Crystal, Case, Theory, Remark, Result
I-precovered Mo(321) (5.4 I per nm²) with adsorbed Al(CH3)3, 1.11 nm² surface supercell, optB88-vdW//rev-vdW-DF2, "the same calculation in rev-vdW-DF2 missed its lab check on clean surfaces; the layer rearranges into a higher form than its reference, and a lower one may exist; an adsorbed state may be short-lived", "energy of adsorption (negative = exothermic) -0.47 eV; E_ads − E_ads(clean surface), positive if weaker 1.90 eV"
"Ta(NMe2)5 adsorbed on hydroxylated bixbyite In2O3(111), with 3.4 bridging OH per nm²", "coverage 0.56 per nm², intact", RPBE-D3//r²SCAN+rVV10, "not checked against measurements; the gap nearly closes, so it's sensitive to the cell and method; a bond of the surface opens", "adsorption energy, defined as E(adsorbate/surface) − E(surface) − E(free adsorbate) -1.17 eV"
N2H4 adsorbed on the Rh(111) surface with 1.9 preadsorbed Cp ligands per nm², 1.57 nm² surface supercell, RPBE//rev-vdW-DF2, the same calculation in rev-vdW-DF2 missed its lab check on clean surfaces, energy of adsorption (negative = exothermic) -0.39 eV
SiH2(NEt2)2 adsorbed on bare wurtzite ZnO(10-10), molecularly adsorbed at 0.54 per nm², rev-vdW-DF2//r²SCAN+rVV10, "not checked against measurements; partly dissociated, with a bond stretched by over 18%", "adsorption energy, defined as E(adsorbate/surface) − E(surface) − E(free adsorbate) -2.51 eV"